Computed values

At the r2SCAN level, Yb6IrO12 (R-3) shows an electric field gradient (EFG) V<sub>zz</sub> at iridium nuclei of 8.82 ×10²¹ V/m², an EFG asymmetry parameter η at the Ir site of 0.00, an Ir NQCC (absolute value) of 174 MHz and a highest NQR transition frequency for Ir of 87.1 MHz.